Simulation summary

Crystal; Space group; Functional; Result
K4MgGa5; Imm2; r2SCAN meta-GGA; "root-mean-square Fermi velocity 2.58 10⁵ m/s; ratio of the middle to the lowest plasma frequency 1.2"
TcRh2; P-6m2; DFT (PBEsol); resistivity at 300 K 9 μΩ cm
RbSb3Te5; Pnma; r2SCAN+rVV10; "density 5.55 g/cm³; energy above competing phases -1 meV/atom; cohesive energy 2.76 eV/atom"
Na2Ba4O3; C222; r2SCAN meta-GGA; volume 39 Å³/atom